* bare TiN(100) against amorphous SiO$_2$ terminated by 4.1 OH per nm², initial uptake of RuO4 after the inhibitor acetylacetone (enol) (100 Pa; a full layer wherever it stays), precursor pressure of 10 Pa: transition-state theory on r2SCAN+rVV10 (no better than guessing on published processes) (remark: this method missed its lab check on sticking probabilities; first steps on ideal surfaces, not a film's selectivity; one patch of a glass that a learned potential made; the limits are for a further step that takes 1 s or no time; the slab has a lower form; this approach missed its lab check on selectivity; uptake on TiN(100) is rough) lower bound on log10 of the TiN(100):SiO$_2$ uptake-rate ratio at 150 °C 11.3, lower bound on log10 of the TiN(100):SiO$_2$ uptake-rate ratio at 250 °C 10.0, lower bound on log10 of the TiN(100):SiO$_2$ uptake-rate ratio at 350 °C 9.0, upper bound on log10(r_TiN(100)/r_SiO$_2$) at 150 °C 23.4, upper bound on log10(r_TiN(100)/r_SiO$_2$) at 250 °C 22.0, upper bound on log10(r_TiN(100)/r_SiO$_2$) at 350 °C 21.1